{"formula": "cubic Sc4Pt7Ga6", "sg": "No. 229", "xc": "DFT-PBEsol", "E_f [eV/atom]": -1.04}
{"formula": "tetragonal LiInSe2", "sg": "No. 115", "xc": "DFT-r2SCAN", "E_f [eV/atom]": -1.05}
{"formula": "trigonal LiVSe2", "sg": "No. 164", "xc": "DFT-r2SCAN", "E_f [eV/atom]": -1.16}
{"formula": "tetragonal KAgZn2F6", "sg": "No. 123", "xc": "DFT-r2SCAN", "E_f [eV/atom]": -2.42}
{"formula": "HfIrBe", "sg": "Pnma", "xc": "DFT-r2SCAN", "E_f [eV/atom]": -0.83}
{"formula": "hexagonal ZrRu2", "sg": "No. 194", "xc": "DFT-r2SCAN", "E_f [eV/atom]": -0.40}
{"formula": "tetragonal Ba2VO4", "sg": "No. 139", "xc": "PBE+U", "E_f [eV/atom]": -2.87}
{"formula": "rhombohedral Cs2LaGaBr6", "sg": "No. 148", "xc": "DFT-r2SCAN", "E_f [eV/atom]": -1.86}
{"formula": "tetragonal Zn5Te3S2", "sg": "No. 119", "xc": "r2SCAN+rVV10", "E_f [eV/atom]": -0.65}
{"formula": "tetragonal SrHBr", "sg": "No. 129", "xc": "DFT-PBE", "E_f [eV/atom]": -1.40}
{"formula": "Eu3SbN", "sg": "Pm-3m", "xc": "DFT-r2SCAN", "E_f [eV/atom]": -1.23}
{"formula": "tetragonal CaBeF4", "sg": "No. 141", "xc": "DFT-PBE", "E_f [eV/atom]": -3.61}
{"formula": "monoclinic MnF3", "sg": "No. 14", "xc": "r2SCAN+U", "E_f [eV/atom]": -2.77, "expt.": "MnF3 (C2/c): formation enthalpy = -1071.1 kJ/mol (298 K)"}
{"formula": "tetragonal YTiSb", "sg": "No. 139", "xc": "DFT-PBE", "E_f [eV/atom]": -0.74}
{"formula": "triclinic Fe2Hf5O12", "sg": "No. 2", "xc": "DFT-PBE", "E_f [eV/atom]": -2.84}
{"formula": "tetragonal NaMnBi", "sg": "No. 129", "xc": "r2SCAN+rVV10", "E_f [eV/atom]": -0.34}
{"formula": "NiPd2O4", "sg": "C2/m", "xc": "PBE+U", "E_f [eV/atom]": -0.66}
{"formula": "LiGaP2S6", "sg": "P312", "xc": "r2SCAN+rVV10", "E_f [eV/atom]": -0.61}
{"formula": "K3RuO5", "sg": "P63mc", "xc": "DFT-r2SCAN", "E_f [eV/atom]": -1.33}
{"formula": "hexagonal Li2BaPb3", "sg": "No. 191", "xc": "DFT-r2SCAN", "E_f [eV/atom]": -0.51}
{"formula": "orthorhombic TaON", "sg": "No. 62", "xc": "DFT-HSE06", "E_f [eV/atom]": -1.76}
{"formula": "monoclinic AgP2O6", "sg": "No. 4", "xc": "DFT-r2SCAN", "E_f [eV/atom]": -1.76}
{"formula": "tetragonal Mn3P2", "sg": "No. 137", "xc": "DFT-r2SCAN", "E_f [eV/atom]": -0.52}
{"formula": "TeSe2", "sg": "C2/m", "xc": "r2SCAN+D4", "E_f [eV/atom]": 0.01}
{"formula": "rhombohedral K2MnVCl6", "sg": "No. 148", "xc": "r2SCAN+U", "E_f [eV/atom]": -1.87}
{"formula": "monoclinic Pt7Ga3", "sg": "No. 12", "xc": "DFT-PBE", "E_f [eV/atom]": -0.48}
{"formula": "Mn2GeRuO6", "sg": "R3", "xc": "PBE+U", "E_f [eV/atom]": -1.79}
{"formula": "cubic InBr", "sg": "No. 221", "xc": "r2SCAN+rVV10", "E_f [eV/atom]": -0.69, "expt.": "InBr (Cmcm): formation enthalpy = -41.9 kcal/mol (298 K)"}
{"formula": "Sc4FeOsTl2", "sg": "P4/mmm", "xc": "DFT-r2SCAN", "E_f [eV/atom]": -0.34}
{"formula": "cubic IrTeBr", "sg": "No. 216", "xc": "optB86b-vdW", "E_f [eV/atom]": -0.18}
{"formula": "Na2TiN2", "sg": "I-42d", "xc": "HSEsol", "E_f [eV/atom]": -0.81}
{"formula": "RbFeF4", "sg": "P-62m", "xc": "r2SCAN+U", "E_f [eV/atom]": -2.82}